Computed values

| Crystal | Space group | Theory | Result |
|---|---|---|---|
| Ba4SrCa2 | R-3m | r2SCAN | unit-cell parameter a 6.815 Å; c-axis lattice parameter 29.23 Å |
| Ca2Rh4GaSn3 | C222 | HSE06 | DOS near EF (about ±0.4 eV) 0.386 states/eV per atom |